Calculated properties

formula, space group, case, functional, remark, result, experiment
orthorhombic AgBiIn(1 0 0) surface, Immm, thickness t = 6.2 Å, r2SCAN+SOC, doubtful: it includes the strain energy of another functional's geometry, surface formation energy 0.58 J/m², -
orthorhombic ORuZr3(1 1 0) surface, Cmcm, thickness t = 6.3 Å, HSE06, -, electronic DOS in a window of about ±0.2 eV centered on the Fermi energy 0.348 states/eV per atom, -
Fe3Ni2, Pmna, -, GGA-PBEsol, -, bulk modulus K 194 GPa, "Fe0.60Ni0.40 (alloy, Fm-3m): bulk modulus = 129 GPa (paramagnetic-state modulus)"
tetragonal H2Hf2Pd, I4/mmm, "neutral Hf vacancy, 25-atom simulation cell", HSE06, -, electronic DOS in a window of about ±0.4 eV centered on the Fermi energy 0.389 states/eV per atom, -
CaBi2S4, R-3m, "sheet, 1 layer", HSE06+D3, -, computed E_g 2.32 eV, -
L12 TaRh3, Pm-3m, "(111) surface, 6.7 Å film", r²SCAN, -, vacuum work function 5.05 eV, -
tetragonal AgAl4Cu15, P4/mmm, -, PET-OMat-S (machine-learned potential), -, bulk modulus K 126 GPa, -
monoclinic ordered CdSe0.75Te0.25, Pc, "substitutional P impurity at the Se site (site 1 of 3), 1 out of 12", HSE06, doubtful: it includes the strain energy of another functional's geometry, substitution energy E_sub 2.57 eV, -
monoclinic AlGaN10Sc6Y2, C2, -, GGA-PBEsol, doubtful: the gap is so narrow that the bands may be inverted, m_h* (harmonic average over directions) 0.400 mₑ, -
tetragonal OSbYZn, P4/nmm, -, GGA-PBEsol, -, E_form -1.73 eV per atom, -
cubic HfMoZnZr(1 1 0) surface, F-43m, thickness t = 9.3 Å, GGA-PBEsol, -, vacuum work function 4.25 eV, -
monoclinic Ge4Ru2Y3(0 1 0) surface, C2/m, thickness t = 8.6 Å, vdW-DF, doubtful: it includes the strain energy of another functional's geometry, surface formation energy 1.36 J/m², -
orthorhombic Al2AsIn3Sb4, Imm2, "neutral Al vacancy (next to 2 As and 2 Sb), 30-atom supercell, referenced to the pure elements", PET-OMat-S (machine-learned potential), -, formation energy 2.58 eV, -
cubic antiperovskite Ca3GeO, Pm-3m, "substitutional As impurity at the Ge site, 1 out of 8", r²SCAN, -, unit cell dimension a 4.699 Å; average distance from the dopant site to its 12 nearest neighbors 3.352 Å; change in average atomic volume -0.395 %, -
orthorhombic MoTa3, Pmma, -, SCAN+rVV10, -, electronic DOS in a window of about ±0.2 eV centered on the Fermi energy 0.898 states/eV per atom, -
YPdAs, Pnma, "(100) surface, 13.9 Å film", HISS+SOC, -, computed E_g 0.00 eV, -